DFT results

DFT (r2SCAN) run on Bi2Zn2CaBaH2 (space group Pm, #6), periodic 2/2 multilayer finished: formation enthalpy = -0.61 eV/atom
DFT (r2SCAN) run on Ta2Ti2WRu3 (space group P4mm), 2 + 2 superlattice finished: cell volume per atom = 15.4 Å³ per atom
DFT (r2SCAN) run on Al2MoCrV2Nb2 (space group Pmn2_1, #31), periodic 2/2 multilayer finished: avg. distance from Cr to its 14 NNs = 2.856 Å
DFT (PBEsol) run on PtNi2Co2Fe (space group Cm, #8), periodic 2/2 multilayer (remark: doubtful) finished: formation enthalpy = -0.07 eV/atom
DFT (PBEsol) run on CoRhRu (space group Pmm2, #25) finished: net spin moment = 0.51 μB/atom
MS-PBEl run on GaLaSe2 (space group Pmn2_1, #31) finished: m_h* (harmonic average over directions) = 0.364 m₀, optical transition energy (median) = 3.913 eV
AFQMC run on wurtzite MgS (space group P63mc) finished: atomization energy per atom = 4.001 eV/atom; vs expt.: MgS (Fm-3m): cohesive energy = 4 eV per atom (from formation heats)
r2SCAN+D3(BJ)-ATM run on ScTe (space group P6_3/mmc, #194) finished: theoretical energy gap = 0.00 eV
SevenNet-0 (machine-learned potential) run on Ir5Ta (space group Cmmm, #65) finished: Debye temperature from elastic constants = 231.5 K
PET-MAD-S 1.6 (machine-learned potential) run on ordered Sn0.125Ge0.125Si0.75 (space group I-4, #82), periodic 1/1 multilayer finished: cell volume per atom = 22.1 Å³ per atom
WC run on Nb2Co3Si (space group P63/mmc) finished: theoretical energy gap = 0.00 eV
DFT (r2SCAN) run on GaAlCu2Co2Ru2 (space group P4mm, #99), periodic 1/1 multilayer finished: theoretical energy gap = 0.00 eV
mTASK run on NaPoSeS (space group I-4m2, #119), periodic 1/1 multilayer (remark: doubtful) finished: DOS within ~0.4 eV of E_F = 0.221 states/eV per atom
mBEEF run on NiLaGe2 (space group Cmcm, #63) (remark: doubtful: it includes the strain energy of another functional's geometry) finished: formation enthalpy = -0.83 eV/atom
MS0 run on LiPdAu (space group P-4m2), 2 + 2 superlattice finished: DOS within ~0.4 eV of E_F = 0.412 states/eV per atom
r2SCAN+rVV10 run on RhCoMoTa (space group Pmmm, #47) finished: cell volume per atom = 14.1 Å³ per atom